DFT results

At the r2SCAN+rVV10 with HSE06 band edges level, the 2H-AgAlO$_2$(11$\bar{2}$0)/hexagonal GaN(10$\bar{1}$0) heterojunction shows a VBM of AgAlO$_2$ relative to GaN of -0.157 eV and a CBM of AgAlO$_2$ relative to GaN of -0.480 eV.
According to r2SCAN+rVV10 with HSE06 band edges, the orthorhombic Ag$_3$PS$_4$(110)/rhombohedral Y$_6$WO$_{12}$(01$\bar{1}$2) heterojunction has a VBM of Ag$_3$PS$_4$ relative to Y$_6$WO$_{12}$ of 1.23 eV and a CBM of Ag$_3$PS$_4$ relative to Y$_6$WO$_{12}$ of -0.887 eV.
At the r2SCAN+rVV10 with HSE06 band edges level, C2/m Al2O3(100) on Pbca PdSe2(001) shows a VBM of Al$_2$O$_3$ relative to PdSe$_2$ of -2.63 eV.
According to r2SCAN+rVV10 with HSE06 band edges, the cubic LiBr(110)/orthorhombic Ag$_2$GeO$_3$(001) heterojunction has a VBM of LiBr relative to Ag$_2$GeO$_3$ of -1.13 eV and a CBM of LiBr relative to Ag$_2$GeO$_3$ of 3.77 eV.
At the r2SCAN+rVV10 with HSE06 band edges level, the cubic Si(111)/orthorhombic Si$_2$N$_2$O(010) heterojunction shows a VBM of Si relative to Si$_2$N$_2$O of 2.36 eV and a CBM of Si relative to Si$_2$N$_2$O of -3.18 eV.
At the r2SCAN+rVV10 with HSE06 band edges level, Fm-3m PbF2(111) on C2/m As2Te3(001) shows a VBM of PbF$_2$ relative to As$_2$Te$_3$ of -2.57 eV and a CBM of PbF$_2$ relative to As$_2$Te$_3$ of 2.20 eV.
According to r2SCAN+rVV10 with HSE06 band edges, the rhombohedral GeTe(11$\bar{2}$0)/orthorhombic SrHfO$_3$(010) heterojunction has a VBM of GeTe relative to SrHfO$_3$ of 3.30 eV and a CBM of GeTe relative to SrHfO$_3$ of -1.74 eV.
At the r2SCAN+rVV10 with HSE06 band edges level, the PbFCl-type LaSF(001)/cubic BaO(100) heterojunction shows a VBM of LaSF relative to BaO of -1.63 eV and a CBM of LaSF relative to BaO of -2.50 eV.